{"compound": "Li9NS3", "space_group": "No. 221", "system": "neutral antisite N on the S sublattice, 52-atom host supercell", "method": "PBEsol", "net magnetic moment of the simulation cell (spin only) [μB]": 0.965, "largest on-site spin moment [μB]": 0.300}
{"compound": "2H delafossite silver aluminate", "system": "Fe-for-Ag substitution, sublattice concentration 1/8", "method": "HSE06", "net magnetic moment of the simulation cell (spin only) [μB]": 3}
{"compound": "V3CrSe8", "space_group": "R-3m", "system": "P substituting for Se (next to 1 Cr and 2 V), 1 in 16", "method": "HSE06", "net magnetic moment of the simulation cell (spin only) [μB]": 11.57, "largest on-site spin moment [μB]": 2.969}
{"compound": "CdIn2S2Se2", "space_group": "No. 5", "system": "neutral vacancy on the In sublattice (site 1 of 2), 35-atom host supercell", "method": "PBEsol", "net magnetic moment of the simulation cell (spin only) [μB]": 1, "largest on-site spin moment [μB]": 0.134}
{"compound": "Al7PSb6", "space_group": "I-4m2", "system": "Zn substituting for Al (site 1 of 4), 1 in 14", "method": "SCAN", "remark": "doubtful", "net magnetic moment of the simulation cell (spin only) [μB]": 0.333, "largest on-site spin moment [μB]": 0.039}
{"compound": "Hf4ZrS10", "space_group": "No. 164", "system": "Nb-for-Hf substitution (site 1 of 2), sublattice concentration 1/12", "method": "r2SCAN+D3(BJ)", "net magnetic moment of the simulation cell (spin only) [μB]": 1, "largest on-site spin moment [μB]": 0.595}
{"compound": "tetragonal silver indium sulfide", "system": "Co-for-In substitution, sublattice concentration 1/8", "method": "PBEsol", "remark": "doubtful: two programs disagree under PBEsol", "net magnetic moment of the simulation cell (spin only) [μB]": 2}
{"compound": "La4Ti3O12", "space_group": "R-3", "system": "Ag substituting for Ti (site 2 of 2), 1 in 6", "method": "r²SCAN", "net magnetic moment of the simulation cell (spin only) [μB]": 1, "largest on-site spin moment [μB]": 0.432}
{"compound": "Cs3Au2I", "space_group": "No. 123", "system": "Zn-for-Au substitution, dopant: Zn, 12.5%", "method": "PBEsol", "remark": "doubtful", "net magnetic moment of the simulation cell (spin only) [μB]": 0.409, "largest on-site spin moment [μB]": 0.021}
{"compound": "PbBi3Fe3TiO12", "space_group": "No. 1", "system": "neutral vacancy on the O sublattice (site 12 of 12), 40-atom host supercell", "method": "mBEEF", "remark": "not the ground state", "net magnetic moment of the simulation cell (spin only) [μB]": 28, "largest on-site spin moment [μB]": 4.006}
{"compound": "Ga6P3AsSb2", "space_group": "No. 156", "system": "neutral vacancy on the Sb sublattice (site 2 of 2), 36-atom host supercell", "method": "HSE06", "remark": "doubtful: the moment doesn't fit the electron count, so bands are partly filled on this k-mesh", "net magnetic moment of the simulation cell (spin only) [μB]": 1.173, "largest on-site spin moment [μB]": 0.158}
{"compound": "Sc2C3N6", "space_group": "No. 167", "system": "Pb-for-Sc substitution, sublattice concentration 1/8", "method": "r²SCAN", "net magnetic moment of the simulation cell (spin only) [μB]": 1, "largest on-site spin moment [μB]": 0.154}